{"formula": "Li2BeI4", "sg": "I-42m", "xc": "AFQMC on cohesion (against r2SCAN+rVV10)", "auxiliary-field quantum Monte Carlo correction to the cohesive energy [eV/atom]": -0.01}
{"formula": "Cs2KSbBr6", "sg": "Fm-3m", "xc": "AFQMC on cohesion (against r2SCAN)", "auxiliary-field quantum Monte Carlo correction to the cohesive energy [eV/atom]": 0.09}
{"formula": "ordered Mg0.75Zn0.25S", "sg": "P-43m", "xc": "AFQMC on cohesion (against r2SCAN)", "auxiliary-field quantum Monte Carlo correction to the cohesive energy [eV/atom]": 0.01}
{"formula": "ScAsO3", "sg": "R3c", "xc": "AFQMC on cohesion (against r2SCAN)", "auxiliary-field quantum Monte Carlo correction to the cohesive energy [eV/atom]": -0.01}
{"formula": "GaAlN2", "sg": "P3m1", "xc": "AFQMC on cohesion (against r2SCAN)", "auxiliary-field quantum Monte Carlo correction to the cohesive energy [eV/atom]": 0.07}
{"formula": "silver zinc gallium selenide (AgZn2GaSe4)", "sg": "I-42m", "xc": "AFQMC on cohesion (against r2SCAN)", "auxiliary-field quantum Monte Carlo correction to the cohesive energy [eV/atom]": 0.06}
{"formula": "Ca3PCl3", "sg": "Pm-3m", "xc": "AFQMC on cohesion (against r2SCAN)", "auxiliary-field quantum Monte Carlo correction to the cohesive energy [eV/atom]": -0.08}
{"formula": "Tl2TeBr4", "sg": "I4/mmm", "xc": "AFQMC on cohesion (against r2SCAN+rVV10)", "auxiliary-field quantum Monte Carlo correction to the cohesive energy [eV/atom]": -0.03}
{"formula": "Mg2AsN3", "sg": "Cmc2_1", "xc": "AFQMC on cohesion (against r2SCAN)", "auxiliary-field quantum Monte Carlo correction to the cohesive energy [eV/atom]": 0.04}
{"formula": "2H-lead(II) iodide", "sg": "P-3m1", "xc": "AFQMC on cohesion (against r2SCAN+rVV10)", "auxiliary-field quantum Monte Carlo correction to the cohesive energy [eV/atom]": 0.01}
{"formula": "Mg2Ge2AsP3", "sg": "C2", "xc": "AFQMC on cohesion (against r2SCAN)", "auxiliary-field quantum Monte Carlo correction to the cohesive energy [eV/atom]": 0.06}
{"formula": "Tl2BaO2", "sg": "R-3m", "xc": "AFQMC on cohesion (against r2SCAN)", "auxiliary-field quantum Monte Carlo correction to the cohesive energy [eV/atom]": 0.00}